Simulation summary

crystal & symmetry & case & method & result \\
\hline
GaIrMnO6 & C2/c, monoclinic & temperature: 300 K & r²SCAN+U & median speed (heat carriers along the best direction) 2.6 km/s; median lifetime (heat carriers along the best direction) 18 ps \\
bismuth(III) telluride & P-3m1, trigonal & temperature: 300 K & r²SCAN+rVV10 & median speed (heat carriers along the best direction) 1.0 km/s; median lifetime (heat carriers along the best direction) 26 ps \\
CaMn8S16 & P-3m1 & at 600 K & r²SCAN+rVV10 & median speed (heat carriers along the worst direction) 1.8 km/s; median lifetime (heat carriers along the worst direction) 12 ps \\
Cr2Na2S6Ti & C2/m, monoclinic & temperature: 600 K & r²SCAN & median speed (heat carriers along the worst direction) 1.6 km/s; median lifetime (heat carriers along the worst direction) 2.6 ps \\